Simulation summary

Task: estimate the r²SCAN+rVV10 result for wurtzite AlN containing 8.33 at.% indium relative to total cations ((0001) film at -3% biaxial strain, one quasi-random Al44In4N48 cell) (remark: not checked against measurements).
Answer: longitudinal sound velocity v_33^D 10.94 km/s

Q: What does r²SCAN-D4//ωB97X-D3(BJ) give for the vapor-phase elimination of atomic H from HfH2 to give HfH (remark: not checked against measurements)?
A: The BDE(0 K) is 2.98 eV.

Q: What does RPBE give for a single Mo adatom on Ru(0001) with Sb in a quarter of its top layer (remark: not checked against measurements; the added element's arrangement is assumed)?
A: The ΔE_hop, easy direction is 1.077 eV and the exchange diffusion barrier with a surface atom is 0.904 eV.

Task: estimate the r²SCAN result for a Zn atom (bonded to 4 O; 3.07 Å from the defect) at interstitial H (charge -1; as H on metal; nearest metals Ga at 1.5 Å, In at 2.3 Å, Zn at 2.5 Å, Zn at 2.5 Å and Zn at 3.1 Å) in a-InGaZnO (In:Ga:Zn = 1:1:4) (remark: not checked against measurements; a learned potential made the glass; usually not the lowest form at this charge; includes a lasting rearrangement of the glass; without the cell's charged background, about 0.2 eV higher per unit of positive charge; with the core hole its sign may differ).
Answer: initial-state contribution to the Zn 1s binding energy shift from the average over Zn atoms in the defect-free film -0.17 eV and initial-state contribution to the Zn 1s binding energy shift, referenced to the same atom with no defect present 0.23 eV